DFT results

## gas-phase reaction AlMeCl2(CO) → AlMeCl2 + CO
a collision-limit estimate on PBE0-D3(BJ) results
remark: not checked against measurements
upper limit of log10 k∞ (k∞ in s⁻¹) at 200 °C: 12.6

## monoclinic gallia, Ca-Hf pair (CaGa–HfGa), in its lowest form at each charge
HSE06 results
remark: the supercell may bias an open shell's anisotropy; not checked against measurements
Fermi level above EV at which the stable charge state changes between +1 and 0, for a hydrostatic volume change of -1.5%: 0.502 eV
Fermi level above EV at which the stable charge state changes between +1 and 0, for a hydrostatic volume change of +1.5%: 0.514 eV
thermodynamic transition level ε(+1/0) relative to the valence band maximum under +2% biaxial strain in the (001) plane: 0.409 eV
Fermi level above EV at which the stable charge state changes between +1 and 0, at -1% strain under uniaxial stress along [100]: 0.499 eV
Fermi level above EV at which the stable charge state changes between +1 and 0, at +1% strain under uniaxial stress along [100]: 0.496 eV

## tantalum diboride (space group P6/mmm), vacancy-mediated Bi diffusion, on Ta's site, paired with a vacancy of Ta
RPBE on r2SCAN geometries results
remark: not checked against measurements; activation energies built on it missed their lab check
activation energy for migration within the (001) plane: 5.66 eV
upper limit on the migration energy for diffusion in all three dimensions: 7.13 eV
energy of the highest solute–vacancy exchange transition state above the lowest-energy solute–vacancy pair: 2.26 eV

## amorphous InGaO_x (In/Ga = 1/2), O atom (bonded to 3 Ga; 2.44 Å from the defect) at an O vacancy with one H 4.3 Å away (charge +1; as H on metal; the missing O was bonded to 1 In and 2 Ga; the metals nearest to the vacant site are Ga at 1.9 Å, In at 2.0 Å, Ga at 2.3 Å, In at 2.9 Å and Ga at 3.5 Å)
r2SCAN results
remark: not checked against measurements; a learned potential made the glass; without the cell's charged background, about 0.2 eV higher per unit of positive charge; with the core hole its sign may differ
O 1s binding energy shift in the initial-state approximation, relative to the O mean in the pristine film: -0.29 eV
initial-state ΔBE(O 1s) vs. the same atom without the defect: -0.13 eV

## amorphous In-Ga-Zn-O (In:Ga:Zn = 2:1:2), O atom (bonded to 2 In, 1 Ga and 1 Zn at 1.90 to 2.39 Å), defect-free, quenched sample 5
r2SCAN results
remark: such values missed their lab check; a learned potential made the glass
¹⁷O C_Q: -2.98 MHz
quadrupolar asymmetry: 0.82

## V_O–2H complex near the a-Al2O3/β-Ga2O3(-201) interface, 3.3 Å into the β-Ga2O3 from interface 1
HSE06 results
remark: one site in one model; a metastable level; this method missed its lab check
(+1/0) trap energy level above the β-Ga2O3 valence band (ET − EV): 2.54 eV

## monoclinic HfO2 (space group P21/c), La on Hf's site next to Ta on Hf's site, charge -1, spin 1/2, about C1 symmetry, nucleus: Hf with 7 O at 2.05 to 2.23 Å, 3.39 Å from the atom with the most spin
r2SCAN on HSE06 geometries results
N↑ − N↓ in the atom's Voronoi cell: 0.010 electrons

## amorphous InGaZnO4 with a surface OH density of 6.9 nm⁻², band of the Ga-O stretch of OH bonded to Ga (one mode per cell) at the reacting site before the step O-H* + O-SiH2(NHtBu)* → (O)2SiH2* + tBuNH2 (earlier: SiH2(NHtBu)2 binds at O-H and loses NHtBu as tBuNH2), 1.2 nm² cell
r2SCAN+rVV10 results
remark: one small patch, and a learned potential made the glass
average length of the stretching bonds: 1.822 Å
longitudinal Cartesian force constant between the bonded atoms: 16.5 eV/Å²
contribution of the assigned motion to the band: 76 %